Simulation summary

compound	space group	case	functional	remark	result
Y3GeTe2	#164	-	PET-OMAD-S (machine-learned potential)	-	V/N 27.0 A^3/atom
Co2Ag2Cu	-	(001)-oriented film, ca. 11 Å thick, in the ordered crystal's own setting, outermost Ag sites occupied by Ru	hybrid DFT (HSE06)	doubtful	E_vac − EF 4.74 eV
CoNi(001) slab	#62	film thickness 9.9 Å	AM05	-	maximum local spin moment 1.963 μB
In5Sn2Bi4	#10	neutral Bi on the In site (site 2 of 3), 33-atom supercell	DFT-PBEsol	-	average outward breathing displacement of the defect's nearest neighbours 0.036 Å; maximum host-atom displacement Δr_max 0.238 Å
Sc5Co4Sn(110) slab	#123	film thickness 6.5 Å	HSE12s	doubtful	spin polarization around the Fermi energy -25.69 %; maximum local spin moment 1.799 μB
Sr4Cu2Al3	#12	-	BEEF-vdW	doubtful: it includes the strain energy of another functional's geometry	formation energy -0.14 eV per atom
Hf8PtAu15Al8	#216	-	DFT-PBEsol	doubtful	electronic density of states near the Fermi level (within about 0.4 eV) 0.275 states/eV per atom
K5PdO2I	#123	Sr substitutional on K (14-fold site), sublattice concentration 1/20	MS1	doubtful: it includes the strain energy of another functional's geometry	substitutional energy -0.25 eV
MnCoZn2	#139	-	SevenNet-l3i5 (machine-learned potential)	doubtful: it relaxed to a cell whose proportions differ from the given one's by over 8%	V/N 12.8 A^3/atom
Sc4FeGa	#15	-	DFT (r2SCAN)	-	electronic density of states near the Fermi level (within about 0.4 eV) 0.898 states/eV per atom
elpasolite K2NaCuF6	-	-	PBEsol+U	not the ground state	calculated band gap Eg 1.76 eV
Al2NP(010) slab	#8	film thickness 8.7 Å	TASK	-	calculated band gap Eg 2.01 eV